First-principles data

| crystal | symmetry | method | result |
|---|---|---|---|
| monoclinic MnV2O6 | - | r2SCAN+U | electron DOS mass m_de 4.0 mₑ; effective density of states in the conduction band at 300 K 2e+20 cm^-3; E(next same-spin CB) − E(lowest CB) 0.10 eV; spin splitting between the conduction band edges 0.19 eV; effective hole mass 1.5 mₑ; effective hole mass for density of states calculations 1.4 mₑ |
| Ca3 Mn2 O8 | R-3m, #166 | r2SCAN+U | electron DOS mass m_de 7.4 mₑ; effective density of states in the conduction band at 300 K 5.1e+20 cm^-3; E(next same-spin CB) − E(lowest CB) 0.01 eV; effective hole mass 4.9 mₑ; effective hole mass for density of states calculations 7.7 mₑ; N_v at 300 K 5.3e+20 cm^-3 |
| NaHfAsSe | R3m | r2SCAN | electron DOS mass m_de 2.5 mₑ; effective density of states in the conduction band at 300 K 9.8e+19 cm^-3; energy of the next conduction band above the lowest one 2.07 eV; effective hole mass 0.38 mₑ; effective hole mass for density of states calculations 1.0 mₑ; N_v at 300 K 2.5e+19 cm^-3 |
| K2 Nd2 S6 U1 | C2/m, #12 | r2SCAN+rVV10 | electron DOS mass m_de 4.4 mₑ; effective density of states in the conduction band at 300 K 2.3e+20 cm^-3; E(next same-spin CB) − E(lowest CB) 0.24 eV; effective hole mass 19 mₑ; effective hole mass for density of states calculations 10 mₑ; N_v at 300 K 8.3e+20 cm^-3 |
| Ag1 Cu2 Mg1 O10 Se2 | P1, #1 | r2SCAN | electron DOS mass m_de 3.4 mₑ; effective density of states in the conduction band at 300 K 1.6e+20 cm^-3; E(next same-spin CB) − E(lowest CB) 0.13 eV; effective hole mass 4.5 mₑ; effective hole mass for density of states calculations 7.5 mₑ; N_v at 300 K 5.1e+20 cm^-3 |
| Li7 Pa1 Se6 | R3, #146 | r2SCAN | electron DOS mass m_de 37 mₑ; effective density of states in the conduction band at 300 K 5.7e+21 cm^-3; energy of the next conduction band above the lowest one 0.15 eV; effective hole mass 3.8 mₑ; effective hole mass for density of states calculations 12 mₑ; N_v at 300 K 1e+21 cm^-3 |
| Br4 Cu1 I2 | P1, #1 | r2SCAN+rVV10 | electron DOS mass m_de 2.6 mₑ; effective density of states in the conduction band at 300 K 1.1e+20 cm^-3; E(next same-spin CB) − E(lowest CB) 0.59 eV; effective hole mass 0.45 mₑ; effective hole mass for density of states calculations 1.4 mₑ; N_v at 300 K 4e+19 cm^-3 |
| As1 P3 Sr6 | P21/c, #14 | r2SCAN+rVV10 | electron DOS mass m_de 0.24 mₑ; effective density of states in the conduction band at 300 K 2.9e+18 cm^-3; energy of the next conduction band above the lowest one 0.44 eV; effective hole mass 3.0 mₑ; effective hole mass for density of states calculations 4.4 mₑ; N_v at 300 K 2.3e+20 cm^-3 |
| RbTl2SmBr6 | R3 | r2SCAN+rVV10 | electron DOS mass m_de 5.4 mₑ; effective density of states in the conduction band at 300 K 3.1e+20 cm^-3; energy of the next conduction band above the lowest one 0.08 eV; effective hole mass 2.7 mₑ; effective hole mass for density of states calculations 2.4 mₑ; N_v at 300 K 9.3e+19 cm^-3 |
| C4H11NO4 | Pca21, #29 | r2SCAN+rVV10 | electron DOS mass m_de 8.2 mₑ; effective density of states in the conduction band at 300 K 5.9e+20 cm^-3; energy of the next conduction band above the lowest one 0.00 eV; effective hole mass 7.1 mₑ; effective hole mass for density of states calculations 6.2 mₑ; N_v at 300 K 3.9e+20 cm^-3 |
| RbBe2InF8 | C2/m | r2SCAN | electron DOS mass m_de 0.93 mₑ; effective density of states in the conduction band at 300 K 2.3e+19 cm^-3; energy of the next conduction band above the lowest one 2.91 eV; effective hole mass 18 mₑ; effective hole mass for density of states calculations 25 mₑ; N_v at 300 K 3.1e+21 cm^-3 |
| K3InNp2S6 | C2/m | r2SCAN+rVV10 | electron DOS mass m_de 0.74 mₑ; effective density of states in the conduction band at 300 K 1.6e+19 cm^-3; E(next same-spin CB) − E(lowest CB) 0.94 eV; spin splitting between the conduction band edges 0.34 eV; effective hole mass 2.0 mₑ; effective hole mass for density of states calculations 2.1 mₑ |
| Na1 O4 Rb1 | P-1, #2 | r2SCAN | electron DOS mass m_de 4.1 mₑ; effective density of states in the conduction band at 300 K 2.1e+20 cm^-3; E(next same-spin CB) − E(lowest CB) 0.06 eV; spin splitting between the conduction band edges 3.84 eV; effective hole mass 15 mₑ; effective hole mass for density of states calculations 13 mₑ |
| F1 O2 V1 | P31, #144 | r2SCAN | electron DOS mass m_de 16 mₑ; effective density of states in the conduction band at 300 K 1.6e+21 cm^-3; energy of the next conduction band above the lowest one 0.00 eV; effective hole mass 5.5 mₑ; effective hole mass for density of states calculations 16 mₑ; N_v at 300 K 1.6e+21 cm^-3 |
| Cs1 Hg1 Na1 Te2 | I-4m2, #119 | r2SCAN+rVV10 | electron DOS mass m_de 0.15 mₑ; effective density of states in the conduction band at 300 K 1.4e+18 cm^-3; energy of the next conduction band above the lowest one 2.17 eV; effective hole mass 0.46 mₑ; effective hole mass for density of states calculations 0.85 mₑ; N_v at 300 K 1.9e+19 cm^-3 |
| F1 Hf1 K1 Se2 | P21/m, #11 | r2SCAN+rVV10 | electron DOS mass m_de 2.7 mₑ; effective density of states in the conduction band at 300 K 1.1e+20 cm^-3; energy of the next conduction band above the lowest one 0.37 eV; effective hole mass 0.43 mₑ; effective hole mass for density of states calculations 1.8 mₑ; N_v at 300 K 6e+19 cm^-3 |